Simulation summary

r²SCAN+rVV10 gives a short-circuited W(110)/Hf0.5Zr0.5O2(001)/W(110) capacitor with a polar Pca2_1 film (8 cation planes thick, ordered alloy, bcc W strained to fit the film, abrupt single-domain model, polarization counted from cubic fluorite, with W in place of all the outermost cations and 1 O added for each outermost cation at its top interface, polarized away from the top interface) (remark: not checked against measurements; the film became distorted at an interface) an out-of-plane electric field in the film (negative if it opposes the polarization) of -2.5 MV/cm.